{"formula": "tetragonal Ba3Sc2O6", "sg": "I4/mmm", "case": "element: O", "xc": "DFT-PBEsol", "remark": "with PBEsol standing in", "largest span of ¹⁷O's shielding [ppm]": 412}